DFT results

When GeSi$_2$O$_6$ (#5) ((001)-plane biaxial strain: +1%) is calculated with PBEsol (remark: doubtful), the hole effective mass m$_h$* harmonically averaged over directions is 3.245 mₑ.